Compound & Symmetry & Case & Functional & Remark & Result \\
\hline
TiRuP & P-62m & - & RPBE & not checked against measurements; the phonons aren't converged; the lattice has imaginary phonons at 295 K in one or more functionals & e-ph coupling constant 4.37; λ$_{tr}$ (∥ a) 3.86; c-axis transport electron–phonon coupling constant 4.24; logarithmic mean phonon energy, ω$_{log}$ 8.23 meV \\
short-circuited CoSi$_{2}$/o-Hf$_{0.5}$Zr$_{0.5}$O$_{2}$/CoSi$_{2}$ heterostructure (polar Pca2_1 phase, Si-terminated electrodes, all layers (001)-oriented) & - & 16 cation planes thick, ordered alloy, fluorite-type CoSi2 strained to fit the film, abrupt single-domain model, polarization counted from cubic fluorite & r2SCAN+rVV10 & not checked against measurements; the electrode is strained by up to 5.1% & electric field in the film perpendicular to the interfaces (positive in the polarisation direction) 0.0 MV/cm \\
w-AlN & - & Ti$_{Al}$–Y$_{Al}$ center, charge 0, spin 1/2, about Cs symmetry, nucleus: Ti with 4 N at 1.96 to 2.05 Å, part of the defect and with the most spin & PBEsol on HSE06 geometries & transition-metal guests' couplings missed their lab check; much of the isotropic part may be the PAW potential's error; the orbital term is left out, and may be large & isotropic part of the ⁴⁷Ti hyperfine tensor 24.5 MHz \\
H2 adsorbed on Al-terminated γ-TiAl(110) precovered with 11.0 Cl per nm² & - & 1.37 nm² cell & rev-vdW-DF2 & the surface itself rearranges; the layer rearranges into a lower form than its reference; may include a further rebuilding of the surface; the layer is metastable & internal H-H bond length of the adsorbate 0.75 Å \\